Relaxed structures from a DFT study of an O vacancy holding one H in amorphous In-Ga-Sn-Zn oxide (In:Ga:Sn:Zn = 2:1:1:2)

They can include metastable forms and reference structures, such as a clean host or a free molecule. Learned potentials proposed many of the starting structures, and made any amorphous part.

A periodic cell (Ga10HIn20O84Sn10Zn20, charge +1), relaxed in r2SCAN:
145
Lattice="12.0614 0 0 0 12.0614 0 0 0 12.0614" pbc="T T T"
O 0.016 0.184 0.016
O 10.239 9.565 0.041
O 5.033 10.462 0.01
O 7.225 2.639 0.14
O 2.041 2.792 0.142
In 5.413 1.592 0.161
Sn 0.152 10.261 0.225
O 0.485 8.194 0.287
O 3.545 0.541 0.549
O 2.673 5.729 0.491
O 3.629 8.227 0.743
Ga 2.026 7.412 0.878
O 11.352 3.231 1.04
In 1.124 4.443 0.961
O 6.523 7.908 1.012
Zn 6.616 10.192 1.033
O 6.485 4.986 1.188
Zn 11.542 1.282 1.485
O 6.245 0.243 1.638
O 9.623 7.44 1.662
Zn 8.305 0.216 1.814
O 4.629 2.833 1.799
Zn 3.999 10.948 1.794
Sn 2.8 1.995 1.869
Zn 7.489 3.336 2.012
In 7.715 6.422 2.037
Ga 4.924 8.018 1.989
Zn 9.7 9.422 2.075
H 10.164 6.865 2.233
O 11.832 9.999 2.237
O 8.873 4.678 2.269
O 7.973 10.3 2.304
Ga 10.614 4.327 2.353
Zn 4.985 4.605 2.422
O 1.142 1.027 2.541
O 10.12 0.641 2.744
O 1.633 7.316 2.699
O 1.984 3.716 2.754
O 5.051 9.561 2.968
O 4.449 6.567 3.107
O 2.411 10.355 3.076
O 3.717 0.573 3.161
O 7.781 1.794 3.237
Ga 1.129 9.074 3.324
In 5.807 0.777 3.612
Zn 10.883 11.177 3.616
In 11.735 6.396 3.703
O 10.797 3.192 3.838
O 7.324 7.341 3.862
O 6.185 4.588 4.042
Sn 1.969 0 4.102
Ga 9.477 1.792 4.128
O 9.608 9.78 4.096
Ga 2.761 6.589 4.251
In 7.454 9.515 4.345
In 0.859 3.475 4.52
O 12.004 8.307 4.514
O 1.258 5.58 4.819
Sn 5.762 6.393 4.862
O 2.584 8.345 4.943
O 0.291 11.251 4.899
In 4.195 9.749 5.031
O 6 11.096 4.968
O 1.815 1.765 5.109
O 5.185 2 5.175
O 10.197 6.067 5.288
Zn 9.931 4.169 5.466
O 3.906 5.745 5.502
O 8.572 2.87 5.624
Zn 10.422 8.987 5.604
O 10.313 1.036 5.686
O 5.679 8.273 5.656
In 6.53 3.426 5.826
O 3.054 11.481 5.759
In 3.465 1.858 6.335
O 11.753 3.871 6.26
Zn 8.57 6.774 6.336
Zn 1.202 8.358 6.293
O 8.402 8.758 6.318
Ga 11.609 11.996 6.415
O 6.907 5.601 6.461
O 8.196 11.687 6.512
Zn 6.192 12 6.779
O 11.397 8.045 7.042
In 11.534 5.947 7.053
O 10.65 10.565 7.116
Sn 8.933 1.339 7.245
O 6.979 1.811 7.439
O 2.182 3.199 7.419
In 3.128 5.082 7.399
O 3.9 9.366 7.356
Ga 8.546 10.205 7.53
O 5.03 3.869 7.558
O 1.611 6.617 7.637
O 4.482 0.693 7.736
O 0.368 0.85 7.759
In 5.737 8.506 7.808
O 9.477 5.874 7.881
In 2.949 11.19 7.915
Sn 0.142 2.889 7.998
O 1.362 9.674 7.972
O 10.092 2.669 8.14
O 6.649 10.435 8.231
O 4.479 6.522 8.282
Zn 2.854 8.076 8.391
Sn 6.199 5.462 8.463
Sn 11.505 9.387 8.592
O 7.201 7.247 8.683
O 11.799 4.779 8.771
In 5.55 2.209 8.938
Zn 9.242 4.271 8.936
O 9.362 9.381 9.046
Zn 9.218 7.308 9.146
O 9.048 0.288 9.256
O 7.199 3.936 9.287
O 11.395 7.673 9.736
O 2.209 0.905 9.836
O 2.513 4.6 9.778
In 0.913 6.157 9.82
O 3.88 10.932 9.796
O 0.334 2.584 10.027
O 5.311 8.735 10.003
Zn 0.223 0.594 10.108
O 11.478 10.767 10.087
O 2.588 7.477 10.247
Sn 5.894 10.757 10.173
O 6.339 0.691 10.376
Ga 2.451 2.75 10.388
O 4.377 2.701 10.579
O 5.861 5.804 10.613
Sn 9.392 10.795 10.667
In 8.448 1.698 10.76
O 9.305 3.615 10.775
In 3.843 5.831 10.812
O 8.777 6.834 11.024
In 6.889 7.744 10.962
Zn 11.162 3.702 11.084
Zn 3.613 9.127 11.071
O 7.561 9.964 11.091
Ga 2.871 11.843 11.099
Zn 7.17 4.441 11.378
O 11.915 5.523 11.625
O 2.046 10.314 11.662
In 10.675 7.353 11.763
O 9.098 0.196 12.039

A periodic cell (Ga10HIn20O84Sn10Zn20, charge +1), relaxed in HSE06:
145
Lattice="12.0614 0 0 0 12.0614 0 0 0 12.0614" pbc="T T T"
O 12.044 0.176 0.022
O 10.245 9.572 0.025
O 7.205 2.63 0.132
O 2.043 2.79 0.148
In 5.409 1.569 0.166
Sn 0.145 10.266 0.219
O 0.481 8.21 0.281
O 3.544 0.542 0.545
O 2.647 5.739 0.476
O 3.629 8.208 0.733
Ga 2.013 7.419 0.875
In 1.13 4.439 0.955
O 6.515 7.893 1.01
Zn 6.609 10.195 1.034
O 11.364 3.251 1.06
O 6.49 4.981 1.209
Zn 11.56 1.29 1.503
O 6.25 0.239 1.644
O 9.626 7.425 1.65
Zn 8.316 0.199 1.823
O 4.617 2.828 1.785
Zn 3.974 10.947 1.794
Sn 2.802 1.992 1.867
Zn 7.518 3.326 1.997
In 7.716 6.421 2.039
Ga 4.918 8.01 1.984
Zn 9.705 9.408 2.069
H 10.164 6.846 2.209
O 11.821 9.997 2.224
O 8.88 4.686 2.274
O 7.973 10.28 2.305
Ga 10.617 4.331 2.378
Zn 4.997 4.586 2.44
O 1.165 1.023 2.548
O 1.972 3.701 2.741
O 1.628 7.337 2.692
O 10.124 0.645 2.752
O 5.021 9.558 2.952
O 4.448 6.571 3.114
O 2.385 10.37 3.07
O 3.729 0.572 3.155
O 7.785 1.788 3.235
Ga 1.117 9.083 3.309
In 5.813 0.758 3.612
Zn 10.895 11.181 3.617
In 11.743 6.399 3.73
O 7.299 7.343 3.849
O 10.805 3.185 3.851
Sn 1.993 0.007 4.111
Ga 9.473 1.791 4.134
O 6.162 4.589 4.072
O 9.615 9.782 4.092
Ga 2.77 6.604 4.245
In 7.479 9.507 4.342
In 0.878 3.475 4.519
O 12.013 8.315 4.517
O 1.284 5.573 4.785
Sn 5.756 6.394 4.87
O 2.595 8.35 4.937
O 0.301 11.299 4.898
In 4.213 9.729 5.016
O 6.028 11.074 4.951
O 1.879 1.785 5.09
O 5.221 1.966 5.194
O 10.21 6.054 5.315
Zn 9.964 4.142 5.494
O 3.909 5.763 5.508
O 8.565 2.871 5.624
Zn 10.428 9.005 5.614
O 10.284 1.024 5.692
O 5.681 8.263 5.668
O 3.073 11.442 5.742
In 6.537 3.424 5.83
In 3.49 1.897 6.345
O 11.794 3.883 6.261
Zn 1.202 8.365 6.281
O 8.411 8.757 6.314
Zn 8.57 6.762 6.353
Ga 11.605 12.013 6.416
O 6.896 5.602 6.467
O 8.195 11.691 6.547
Zn 6.196 12.008 6.764
In 11.516 5.958 7.078
O 11.401 8.049 7.05
O 10.672 10.567 7.113
Sn 8.931 1.341 7.257
O 2.195 3.217 7.414
In 3.124 5.093 7.385
O 3.901 9.337 7.359
O 6.991 1.821 7.461
O 5.036 3.856 7.547
Ga 8.528 10.195 7.535
O 1.608 6.611 7.63
O 4.473 0.695 7.721
O 0.365 0.886 7.737
In 5.727 8.498 7.817
O 9.471 5.877 7.907
In 2.983 11.16 7.885
Sn 0.15 2.902 7.999
O 1.366 9.681 7.967
O 10.095 2.688 8.095
O 6.637 10.418 8.233
O 4.47 6.497 8.292
Zn 2.83 8.07 8.391
Sn 6.185 5.46 8.459
Sn 11.514 9.396 8.588
O 7.176 7.239 8.681
O 11.81 4.786 8.765
In 5.546 2.198 8.937
Zn 9.223 4.254 8.944
O 9.368 9.396 9.037
Zn 9.205 7.328 9.146
O 9.054 0.298 9.267
O 7.173 3.96 9.305
O 11.412 7.688 9.732
O 2.51 4.599 9.798
In 0.908 6.152 9.824
O 3.884 10.938 9.78
O 2.204 0.918 9.859
O 0.333 2.595 10.016
O 5.311 8.737 10.008
Zn 0.225 0.607 10.125
O 11.471 10.769 10.077
O 2.57 7.478 10.244
Sn 5.893 10.75 10.17
O 6.328 0.678 10.373
Ga 2.46 2.752 10.399
O 4.387 2.68 10.575
O 5.827 5.822 10.621
Sn 9.391 10.795 10.66
In 8.44 1.682 10.774
O 9.32 3.56 10.757
In 3.819 5.854 10.804
O 8.779 6.886 11.018
In 6.88 7.746 10.966
Zn 11.161 3.701 11.095
Zn 3.612 9.136 11.08
O 7.56 9.967 11.073
Ga 2.882 11.842 11.09
Zn 7.055 4.417 11.382
O 11.912 5.531 11.625
In 10.68 7.368 11.747
O 2.036 10.33 11.664
O 9.075 0.177 12.033
O 5.03 10.47 12.059

A periodic cell (Ga10HIn20O84Sn10Zn20, charge +1), relaxed in r2SCAN:
145
Lattice="12.0614 0 0 0 12.0614 0 0 0 12.0614" pbc="T T T"
O 0.096 0.163 0.034
O 5.019 10.434 0.024
O 1.985 2.79 0.149
O 10.239 9.558 0.057
In 5.388 1.622 0.176
O 7.201 2.667 0.171
Sn 0.162 10.233 0.23
O 0.523 8.183 0.252
O 2.53 5.682 0.491
O 3.828 7.896 0.498
O 3.524 0.557 0.57
Ga 2.077 7.428 0.847
In 0.986 4.419 0.937
O 11.245 3.132 0.971
O 6.637 7.953 1.038
Zn 6.626 10.184 1.039
O 6.583 5.081 1.21
Zn 11.496 1.22 1.475
O 6.21 0.241 1.638
Zn 8.287 0.191 1.823
O 4.579 2.907 1.766
Zn 3.99 10.978 1.783
Sn 2.768 2.023 1.865
O 9.898 7.381 1.896
Ga 4.987 8.001 1.917
Zn 7.49 3.355 2.036
In 7.934 6.49 2.037
Zn 9.678 9.332 2.106
O 11.831 10.001 2.24
Ga 10.604 4.268 2.302
O 7.974 10.294 2.333
O 8.867 4.636 2.422
Zn 5.063 4.65 2.389
O 1.774 7.472 2.65
O 1.077 1.14 2.655
O 10.087 0.604 2.758
O 1.873 3.711 2.762
O 4.961 9.545 2.906
O 2.382 10.421 3.037
O 4.496 6.597 3.084
O 3.688 0.652 3.181
O 7.743 1.77 3.245
Ga 1.123 9.111 3.33
In 11.371 6.544 3.451
In 5.791 0.773 3.621
H 1.644 5.038 3.596
Zn 10.882 11.154 3.611
O 10.719 3.12 3.808
O 7.357 7.339 3.874
Sn 1.971 -0.001 4.129
Ga 9.418 1.739 4.145
O 6.15 4.569 4.073
O 9.61 9.782 4.132
Ga 2.827 6.757 4.199
In 0.677 3.197 4.438
O 1.341 5.539 4.405
In 7.476 9.504 4.378
O 11.992 8.251 4.475
Sn 5.782 6.401 4.85
O 2.548 8.449 4.95
O 0.289 11.222 4.916
In 4.221 9.768 5.033
O 6.007 11.091 4.955
O 1.781 1.701 5.223
O 5.199 1.97 5.218
O 10.163 6.084 5.25
Zn 9.904 4.185 5.399
O 3.884 5.854 5.488
O 8.564 2.866 5.628
O 5.698 8.296 5.639
Zn 10.428 8.992 5.621
O 10.325 1.042 5.697
In 6.526 3.429 5.85
O 3.078 11.474 5.763
O 11.786 3.914 6.188
Zn 1.174 8.367 6.296
In 3.477 1.89 6.374
Zn 8.541 6.795 6.368
O 8.386 8.773 6.354
Ga 11.606 11.981 6.429
O 6.892 5.612 6.477
O 8.196 11.704 6.52
Zn 6.192 12.022 6.782
In 11.484 5.961 7.03
O 11.378 8.057 7.048
O 10.639 10.568 7.149
Sn 8.94 1.348 7.266
In 3.128 5.106 7.384
O 3.917 9.369 7.356
O 6.986 1.827 7.471
O 2.189 3.214 7.453
O 5.004 3.875 7.545
O 1.587 6.617 7.514
Ga 8.551 10.226 7.555
O 4.483 0.696 7.758
O 0.339 0.864 7.772
In 5.766 8.522 7.805
O 9.465 5.89 7.89
In 2.958 11.18 7.917
Sn 0.147 2.911 7.965
O 1.35 9.676 7.975
O 10.098 2.715 8.104
O 4.477 6.563 8.239
O 6.649 10.465 8.241
Zn 2.859 8.056 8.342
Sn 6.166 5.487 8.484
Sn 11.496 9.377 8.623
O 11.816 4.794 8.722
O 7.215 7.246 8.714
Zn 9.182 4.268 8.907
In 5.541 2.227 8.956
O 9.354 9.394 9.075
Zn 9.25 7.287 9.229
O 9.062 0.31 9.274
O 7.157 3.954 9.287
O 2.518 4.638 9.798
In 0.877 6.159 9.832
O 11.345 7.666 9.772
O 3.861 10.936 9.816
O 2.196 0.911 9.86
O 0.321 2.599 10.001
O 5.327 8.752 9.986
Zn 0.216 0.607 10.101
O 11.493 10.768 10.111
O 2.539 7.488 10.184
Sn 5.886 10.769 10.186
O 6.332 0.705 10.402
Ga 2.433 2.777 10.394
O 4.353 2.694 10.589
O 5.821 5.817 10.623
O 9.246 3.619 10.749
Sn 9.396 10.795 10.69
In 8.411 1.694 10.791
In 3.808 5.898 10.903
Zn 11.106 3.672 11.029
In 6.876 7.746 10.983
Zn 3.613 9.13 11.031
O 8.761 6.821 11.113
O 7.555 9.995 11.11
Ga 2.84 11.843 11.125
Zn 7.186 4.486 11.403
O 11.826 5.489 11.579
O 2.101 10.287 11.762
In 10.659 7.325 11.91
O 9.122 0.209 12.059

A periodic cell (Ga10HIn20O84Sn10Zn20, charge +1), relaxed in HSE06:
145
Lattice="12.0614 0 0 0 12.0614 0 0 0 12.0614" pbc="T T T"
O 0.046 0.152 0.038
O 10.247 9.566 0.043
O 5.022 10.447 0.009
In 5.383 1.603 0.181
O 7.182 2.653 0.161
O 1.991 2.786 0.157
Sn 0.156 10.238 0.226
O 0.517 8.195 0.256
O 2.526 5.692 0.478
O 3.808 7.916 0.515
O 3.523 0.559 0.561
Ga 2.066 7.43 0.846
In 1.004 4.417 0.928
O 11.269 3.157 0.999
O 6.624 7.937 1.03
Zn 6.631 10.172 1.026
O 6.589 5.071 1.223
Zn 11.52 1.233 1.496
O 6.206 0.238 1.647
Zn 8.295 0.175 1.832
O 4.565 2.903 1.757
Zn 4 10.99 1.791
Sn 2.772 2.015 1.867
O 9.882 7.374 1.885
Ga 4.982 7.996 1.919
Zn 7.517 3.337 2.018
In 7.93 6.481 2.042
Zn 9.684 9.324 2.102
O 11.833 9.999 2.229
Ga 10.612 4.27 2.335
O 7.973 10.279 2.33
Zn 5.075 4.635 2.404
O 8.875 4.632 2.411
O 1.113 1.109 2.638
O 1.774 7.473 2.648
O 10.094 0.611 2.765
O 1.851 3.694 2.75
O 4.953 9.54 2.9
O 2.374 10.422 3.041
O 4.497 6.6 3.092
O 3.706 0.641 3.171
O 7.75 1.759 3.244
Ga 1.124 9.109 3.316
In 11.359 6.547 3.47
In 5.801 0.758 3.626
H 1.651 5.039 3.572
Zn 10.897 11.157 3.609
O 10.742 3.113 3.83
O 7.333 7.343 3.86
Sn 1.995 -0.001 4.131
O 6.133 4.575 4.098
O 9.614 9.787 4.126
Ga 9.42 1.741 4.15
Ga 2.834 6.76 4.194
O 1.373 5.525 4.391
In 7.493 9.497 4.37
In 0.703 3.226 4.464
O 11.995 8.254 4.467
Sn 5.779 6.404 4.856
O 2.558 8.445 4.942
O 6.028 11.073 4.942
O 0.297 11.273 4.914
In 4.234 9.75 5.014
O 1.852 1.729 5.177
O 5.225 1.947 5.23
O 10.165 6.078 5.276
Zn 9.926 4.166 5.428
O 3.892 5.868 5.492
O 8.554 2.868 5.626
Zn 10.432 9.01 5.628
O 10.291 1.03 5.706
O 5.699 8.287 5.651
O 3.091 11.436 5.747
In 6.528 3.428 5.85
O 11.806 3.928 6.201
Zn 1.177 8.369 6.288
O 8.397 8.775 6.347
In 3.496 1.926 6.38
Zn 8.537 6.789 6.393
Ga 11.6 12 6.429
O 6.88 5.614 6.483
O 8.191 11.709 6.555
Zn 6.193 12.027 6.772
In 11.473 5.977 7.05
O 11.384 8.064 7.053
O 10.66 10.571 7.145
Sn 8.934 1.351 7.277
O 2.188 3.241 7.426
In 3.123 5.117 7.361
O 3.915 9.337 7.36
O 6.993 1.837 7.488
O 5.005 3.863 7.535
O 1.588 6.618 7.501
Ga 8.538 10.218 7.558
O 4.469 0.701 7.741
O 0.342 0.906 7.74
In 5.753 8.515 7.814
O 9.463 5.896 7.916
In 2.991 11.148 7.887
Sn 0.148 2.928 7.974
O 1.355 9.682 7.975
O 10.095 2.73 8.07
O 6.636 10.447 8.243
O 4.462 6.532 8.258
Zn 2.836 8.045 8.351
Sn 6.153 5.485 8.478
Sn 11.506 9.387 8.618
O 11.827 4.808 8.719
O 7.189 7.239 8.707
Zn 9.165 4.256 8.914
In 5.535 2.217 8.953
O 9.36 9.407 9.066
Zn 9.251 7.308 9.234
O 9.063 0.318 9.28
O 7.135 3.974 9.299
O 2.503 4.626 9.819
In 0.867 6.155 9.847
O 11.362 7.683 9.769
O 3.871 10.948 9.796
O 2.188 0.929 9.884
O 0.305 2.608 9.997
O 5.327 8.753 9.993
Zn 0.215 0.62 10.125
O 11.481 10.773 10.097
O 2.524 7.476 10.192
Sn 5.888 10.763 10.182
O 6.322 0.694 10.395
Ga 2.443 2.775 10.41
O 4.364 2.679 10.584
O 5.794 5.828 10.627
O 9.247 3.571 10.737
Sn 9.398 10.794 10.682
In 8.396 1.674 10.796
In 3.788 5.901 10.882
In 6.868 7.741 10.982
Zn 3.617 9.14 11.049
Zn 11.095 3.67 11.053
O 8.766 6.868 11.105
O 7.557 9.994 11.089
Ga 2.855 11.844 11.111
Zn 7.102 4.462 11.404
O 11.824 5.496 11.592
O 2.079 10.303 11.729
In 10.659 7.337 11.91
O 9.091 0.19 12.049

A periodic cell (Ga10HIn20O84Sn10Zn20, charge +1), relaxed in r2SCAN:
145
Lattice="12.0614 0 0 0 12.0614 0 0 0 12.0614" pbc="T T T"
O 7.118 2.681 0.008
O 10.252 9.617 0.044
O 5.029 10.473 0.011
In 5.378 1.575 0.082
O 2.112 2.809 0.108
O 0.552 8.237 0.176
Sn 0.181 10.267 0.193
O 2.596 5.748 0.378
O 3.831 7.994 0.53
O 3.558 0.56 0.559
Ga 2.095 7.464 0.797
In 1.14 4.436 0.922
O 11.507 3.145 0.963
O 6.67 7.846 1.062
Zn 6.567 10.259 1.075
O 6.998 4.932 1.395
Zn 11.616 1.178 1.464
H 9.02 2.774 1.476
O 6.304 0.323 1.603
O 4.723 2.925 1.727
Zn 3.873 10.903 1.737
Zn 8.339 0.196 1.809
Sn 2.869 2.066 1.857
O 10.003 7.617 1.905
Ga 5.019 7.959 1.929
Zn 7.362 3.085 1.973
Ga 10.16 3.635 2.088
In 8.101 6.554 2.121
Zn 9.678 9.5 2.065
O 11.913 10.088 2.212
O 7.939 10.32 2.325
Zn 5.166 4.673 2.371
O 1.193 1.073 2.519
O 9.791 5.286 2.649
O 1.678 7.445 2.582
O 10.124 0.618 2.74
O 2.031 3.76 2.714
O 4.991 9.537 2.868
O 4.487 6.517 3.022
O 3.732 0.656 3.158
O 2.455 10.399 3.165
Ga 1.134 9.111 3.311
O 7.736 1.72 3.366
In 5.803 0.695 3.621
In 11.139 6.685 3.571
Zn 10.918 11.16 3.616
O 10.753 3.074 3.79
O 7.306 7.342 3.896
Sn 1.978 0.084 4.111
O 6.144 4.558 4.106
Ga 2.532 6.559 4.134
O 9.572 9.855 4.132
Ga 9.452 1.692 4.207
In 0.775 3.528 4.396
O 0.845 5.666 4.352
In 7.439 9.494 4.363
O 11.932 8.409 4.476
Sn 5.654 6.371 4.834
O 2.498 8.317 4.902
O 0.306 11.313 4.902
In 4.118 9.728 4.984
O 5.957 11.025 4.955
O 1.812 1.872 5.081
O 5.244 1.898 5.245
Zn 9.914 4.216 5.302
O 10.058 6.131 5.332
O 3.687 5.711 5.39
O 8.598 2.892 5.645
O 5.568 8.222 5.649
O 10.3 1.008 5.743
Zn 10.364 9.079 5.655
In 6.542 3.407 5.849
O 3.045 11.542 5.766
O 11.745 3.921 6.206
Zn 1.104 8.35 6.227
In 3.461 1.882 6.327
O 8.332 8.787 6.339
Zn 8.462 6.802 6.415
Ga 11.619 11.981 6.44
O 6.822 5.629 6.473
O 8.146 11.709 6.537
Zn 6.146 12.039 6.739
In 11.451 5.955 7.036
O 11.34 8.053 7.034
O 10.633 10.576 7.133
Sn 8.933 1.341 7.285
O 3.865 9.384 7.329
In 3.107 5.09 7.412
O 6.997 1.851 7.467
O 2.18 3.188 7.46
O 5.009 3.875 7.546
O 1.556 6.609 7.546
Ga 8.46 10.216 7.564
O 4.476 0.699 7.739
O 0.359 0.867 7.769
In 5.688 8.485 7.811
Sn 0.142 2.92 7.949
O 9.437 5.896 7.923
O 1.316 9.691 7.939
In 2.934 11.217 7.92
O 10.112 2.669 8.169
O 6.599 10.422 8.226
O 4.472 6.514 8.306
Zn 2.74 8.121 8.298
Sn 6.201 5.463 8.488
Sn 11.47 9.37 8.598
O 7.2 7.251 8.715
O 11.777 4.794 8.758
In 5.542 2.214 8.922
Zn 9.241 4.266 8.931
O 9.332 9.4 9.057
O 9.049 0.304 9.258
O 7.223 3.959 9.284
Zn 9.243 7.287 9.25
O 2.521 4.664 9.741
O 2.21 0.872 9.806
In 0.872 6.177 9.831
O 11.327 7.67 9.768
O 3.845 10.898 9.811
Zn 0.228 0.601 10.023
O 0.388 2.611 9.985
O 5.324 8.722 10.005
O 11.496 10.76 10.073
O 2.527 7.548 10.154
Sn 5.884 10.742 10.169
O 6.328 0.666 10.341
Ga 2.439 2.778 10.332
O 4.339 2.67 10.518
In 8.424 1.714 10.748
O 5.879 5.797 10.693
Sn 9.391 10.807 10.671
O 9.32 3.631 10.807
In 3.843 5.959 10.757
Zn 11.198 3.707 11.021
In 6.898 7.755 11.011
Zn 3.604 9.145 11.016
O 8.787 6.815 11.149
O 7.559 9.984 11.103
Ga 2.854 11.862 11.114
Zn 7.33 4.535 11.414
O 11.881 5.525 11.644
In 10.689 7.366 11.919
O 2.159 10.338 11.876
O 0.086 0.185 12.005
O 9.121 0.232 12.028

A periodic cell (Ga10HIn20O84Sn10Zn20, charge +1), relaxed in HSE06:
145
Lattice="12.0614 0 0 0 12.0614 0 0 0 12.0614" pbc="T T T"
O 7.111 2.661 0.01
O 10.259 9.616 0.023
In 5.379 1.555 0.084
O 2.117 2.808 0.119
O 0.546 8.249 0.185
Sn 0.173 10.274 0.183
O 2.599 5.755 0.379
O 3.557 0.559 0.551
O 3.812 8.018 0.552
Ga 2.087 7.467 0.792
In 1.159 4.434 0.923
O 11.513 3.175 0.987
O 6.658 7.834 1.059
Zn 6.584 10.256 1.052
O 7.001 4.926 1.406
Zn 11.64 1.193 1.479
H 9.05 2.783 1.477
O 6.307 0.31 1.606
O 4.717 2.914 1.72
Zn 3.881 10.91 1.745
Zn 8.354 0.179 1.818
Sn 2.877 2.057 1.858
O 9.998 7.584 1.896
Ga 5.012 7.957 1.933
Zn 7.378 3.073 1.964
Ga 10.175 3.652 2.124
In 8.089 6.55 2.132
Zn 9.706 9.479 2.062
O 11.889 10.084 2.196
O 7.953 10.297 2.312
Zn 5.167 4.66 2.379
O 1.22 1.068 2.529
O 1.688 7.458 2.576
O 10.131 0.629 2.747
O 2.03 3.738 2.709
O 9.758 5.28 2.714
O 4.972 9.531 2.871
O 4.493 6.517 3.027
O 3.752 0.645 3.148
O 2.423 10.41 3.134
Ga 1.124 9.113 3.29
O 7.74 1.709 3.359
In 5.814 0.677 3.615
In 11.122 6.68 3.595
Zn 10.934 11.173 3.619
O 10.776 3.066 3.807
O 7.283 7.348 3.889
Sn 2.011 0.079 4.116
O 6.111 4.554 4.13
Ga 2.519 6.571 4.127
O 9.583 9.862 4.125
Ga 9.45 1.695 4.211
O 0.841 5.656 4.3
In 7.469 9.493 4.345
In 0.8 3.524 4.405
O 11.931 8.409 4.464
Sn 5.638 6.368 4.837
O 2.498 8.323 4.892
O 5.991 11.004 4.931
O 0.319 11.365 4.9
In 4.139 9.698 4.968
O 1.885 1.881 5.065
O 5.284 1.854 5.268
Zn 9.941 4.203 5.322
O 3.673 5.721 5.384
O 10.066 6.129 5.361
O 8.594 2.896 5.635
O 10.267 0.993 5.75
O 5.552 8.196 5.668
Zn 10.369 9.104 5.666
O 3.071 11.474 5.738
In 6.552 3.401 5.848
O 11.775 3.941 6.212
Zn 1.103 8.363 6.217
In 3.492 1.943 6.34
O 8.339 8.789 6.327
Zn 8.453 6.797 6.43
Ga 11.621 12.007 6.441
O 6.808 5.622 6.475
O 8.137 11.713 6.582
Zn 6.144 0.012 6.698
O 11.349 8.062 7.039
In 11.435 5.971 7.062
O 10.668 10.584 7.126
Sn 8.933 1.339 7.303
O 3.859 9.343 7.342
O 2.176 3.222 7.437
In 3.096 5.106 7.398
O 7.011 1.87 7.484
O 5.002 3.851 7.525
O 1.553 6.612 7.545
Ga 8.419 10.199 7.569
O 4.46 0.708 7.717
O 0.351 0.911 7.754
In 5.668 8.467 7.826
O 9.43 5.905 7.945
O 1.323 9.699 7.945
In 2.978 11.182 7.88
Sn 0.143 2.942 7.957
O 10.109 2.689 8.133
O 6.58 10.394 8.229
O 4.464 6.478 8.319
Zn 2.703 8.121 8.322
Sn 6.189 5.457 8.476
Sn 11.477 9.385 8.592
O 7.173 7.24 8.706
O 11.781 4.808 8.758
In 5.539 2.202 8.921
Zn 9.219 4.257 8.933
O 9.335 9.419 9.041
O 9.056 0.323 9.271
O 7.197 3.976 9.294
Zn 9.242 7.312 9.252
O 2.205 0.896 9.83
O 2.511 4.653 9.758
In 0.867 6.172 9.842
O 11.345 7.69 9.761
O 3.858 10.913 9.787
Zn 0.229 0.617 10.036
O 0.376 2.627 9.982
O 5.323 8.72 10.017
O 11.482 10.768 10.062
O 2.522 7.527 10.17
Sn 5.885 10.735 10.164
O 6.319 0.654 10.335
Ga 2.444 2.776 10.349
O 4.35 2.656 10.515
O 5.857 5.805 10.701
In 3.829 5.945 10.748
Sn 9.392 10.806 10.662
In 8.425 1.7 10.766
O 9.315 3.603 10.796
Zn 11.188 3.714 11.041
In 6.887 7.746 11.015
Zn 3.611 9.151 11.031
O 8.793 6.864 11.139
O 7.56 9.985 11.082
Ga 2.871 11.861 11.096
Zn 7.266 4.509 11.413
O 11.888 5.535 11.652
O 2.13 10.348 11.817
In 10.694 7.381 11.909
O 0.045 0.178 12.011
O 9.1 0.209 12.021
O 5.031 10.482 12.058
